First-principles data

According to r2SCAN molecular dynamics, the recoil ejection of Si from the surface of clean Si(100)-p(2×2) with buckled dimers (kick 50° from the outward normal at a random open azimuth to the Si atom, which has 3 Si-Si bonds to the surface and is outermost, 1.18 nm² cell at 0 K, one trajectory after a recoil of 14.27 eV) has an atomic-sphere magnetic moment of the Si at t = 100.7 fs of 0.55 Bohr magnetons.